Calculated properties

CaFe2O6 [P-31m] | a learned potential, on slabs that it relaxed and DFT didn't | mean surface energy of the equilibrium shape, from slabs that a learned potential relaxed and DFT didn't: 0.88 J/m² | share of the equilibrium shape on its main form of face, from slabs that a learned potential relaxed and DFT didn't: 89 % | flatness of the equilibrium shape, from slabs that a learned potential relaxed and DFT didn't: 1.09 | elongation of the equilibrium shape, from slabs that a learned potential relaxed and DFT didn't: 1 | sphericity of the equilibrium shape, from slabs that a learned potential relaxed and DFT didn't: 0.91
SrCaYRuO6 [Pc] | r2SCAN | shear modulus: 73 GPa | Young's modulus: 188 GPa
AgAsO3 [C2/c] | r2SCAN | electronic permittivity by r2SCAN: 3.90
Ta2NbRu3 [Pmma] | r2SCAN | formation energy: -0.34 eV per atom